Formula & Symmetry & Method & Mean Bader basin volume (Sc) [Å³] & Mean Bader basin volume (Ga) [Å³] \\
\hline
Sc$_{4}$Ga$_{3}$ & R-3 & r²SCAN & 12.8 & 28.3 \\